Crystal  Space group  System  Functional  Result  measured
Ba2BiRhO5  Cmcm  -  HSEsol  volume 15.2 Å3/atom  -
hexagonal TaTi2O3 (11-22)  P-62m  -  r2SCAN  surface energy σ 1.37 J m⁻²  -
monoclinic Ni13Zn14Li3Si2O32  C2/m  -  r2SCAN+U  magnetization M 0.00 μ_B/atom  -
orthorhombic HgRh2Mg2  Cmcm  -  r2SCAN  volume 17.1 Å3/atom  -
rhombohedral Hf4InS8  R-3m  -  r2SCAN  enthalpy of formation -1.65 eV per atom  -
tetragonal UNa4O5  I4/m  -  r2SCAN  shear modulus G 40 GPa; Young's modulus (Y) 97 GPa  -
TaWCN  Pmm2  -  PBEsol  enthalpy of formation -0.75 eV per atom  -
monoclinic C3Bi2Se2  C2/m  -  r2SCAN  enthalpy of formation -0.15 eV per atom  -
Cs3SbO  P-4m2  -  HSE06  calculated Eg (direct) 0.98 eV; calculated band gap with SOC 0.87 eV  -
triclinic Mo2TaTe4 (001)  P-1  slab: large  RPBE  ΔE_C (RPBE) 0.89 eV; ΔE_O (RPBE) -0.76 eV; RPBE adsorption energy difference E_ads(C) − E_ads(O) 1.65 eV  -
orthorhombic Sc2Sr3N4 (101)  Pnna  -  r2SCAN  surface energy σ 0.87 J m⁻²  -
trigonal Cs3VMo2S6O24  P-3  -  r2SCAN+U  shear modulus G 20 GPa; Young's modulus (Y) 48 GPa  -
monoclinic Pd3NiSi4  Pm  neutral Pd vacancy  r2SCAN  change in net magnetic moment per vacancy 0.00 Bohr magnetons  -
tetragonal ZnAg2SiTe4  I-4  -  HSE06 with spin-orbit coupling  calculated energy band gap 1.30 eV  -
Mn3Al2Si3O12  Ia-3d  (110) surface  r2SCAN+U  surface energy σ 1.95 J m⁻²  -
tetragonal Ta2Y2O5N2  I4122  -  HSE06  calculated Eg (direct) 3.83 eV; calculated band gap with SOC 3.72 eV  Ta2Y2O5N2 (Fd-3m): band gap 2.2 eV (approximate value), optical gap 2.2 eV (powder)
tetragonal BeZnCd2Se4  I-4  -  r2SCAN  magnetization M 0.00 μ_B/atom  -
hexagonal Mg5CaN4  P63/mmc  -  r2SCAN  magnetization M 0.00 μ_B/atom  -
Mg3HgTe4  P-43m  -  r2SCAN+rVV10  energy of formation of a 5 nm nanocrystal -0.688 eV per atom  -
ScAlO3 perovskite  Pnma  -  r2SCAN  STH binding energy 0.44 eV; hole polaron level depth (ε_pol − E_VBM) 1.77 eV  -
hexagonal osmium(III) chloride  P63/mcm  -  r2SCAN+rVV10  enthalpy of formation -0.57 eV per atom  OsCl3 (phase not stated): formation enthalpy -190.4 kJ/mol (298 K)
orthorhombic HfCeO2N  Pna21  -  HSE06  calculated energy band gap 3.34 eV  -
TaFeP  Pnma  (112) surface, no spin  r2SCAN+rVV10  surface energy σ 2.79 J m⁻²  -
tetragonal SnW9Ta2  I4/mmm  -  r2SCAN  bulk modulus B 245 GPa  -